First-principles data

* fcc Cu(111) grown on cubic TiN(100): r2SCAN+rVV10 work of separation 1.80 J/m^2, shortest interatomic distance across the interface 2.15 angstrom, contact potential difference Φ(film) − Φ(substrate) 2.15 eV
* cubic ZnSe(100) grown on tetragonal CdSnP2(100), lattice match 3: r2SCAN+rVV10 work of separation 1.80 J/m^2, shortest interatomic distance across the interface 2.33 angstrom, dipole-induced energy shift at the interface 1.55 eV
* CrSi2-type TaGe2(10-10) grown on hexagonal YSi2(10-10): r2SCAN+rVV10 work of separation 2.39 J/m^2, shortest interatomic distance across the interface 2.54 angstrom, contact potential difference Φ(film) − Φ(substrate) -0.56 eV
* BL NiTe: r2SCAN+rVV10 (remark: this method failed a lab check: work of separation) work of separation 0.603 J/m^2